{"formula": "MnP-type NiSi", "case": "ε_biax = +1.5% in the (001) plane", "xc": "r²SCAN", "d_max from Si to its first coordination shell [Å]": 2.688, "out-of-plane strain ε⊥ for the (001) orientation [%]": -1.457}
{"formula": "SiC", "sg": "Imm2, orthorhombic", "case": "ε_biax = +1.6% in the (100) plane", "xc": "r²SCAN", "d_max from Si to its first coordination shell [Å]": 1.950, "out-of-plane strain ε⊥ for the (100) orientation [%]": -0.344}